With r2SCAN+rVV10, we obtain for the reaction O-H* + MoCl5 → O-MoCl4* + HCl on α-cristobalite SiO2(101) with 4.9 single silanols per nm² (1.63 nm² cell) (remark: this method missed its lab check on barriers; a higher saddle may lie on the way; includes a surface proton's move) an activation barrier (from the adsorbed state) of 0.06 eV.
Calculations on the reaction BCl3(g) → BCl2* + Cl* (dissociative adsorption) at two bonded surface atoms (bare Si and bare Si) on otherwise H-terminated Si(110) (periodic surface cell, 1.25 nm²) with HSE06-D3(BJ)//r2SCAN+rVV10 (remark: r2SCAN+rVV10 missed its lab check on barriers; a barrierless path may exist) yield an activation barrier (from the adsorbed state) of 0.04 eV, a transition-state energy (relative to the separated reactants) of -0.44 eV, a reverse barrier of 1.98 eV and an overall barrier (largest rise from any state to a later one) of 0.04 eV.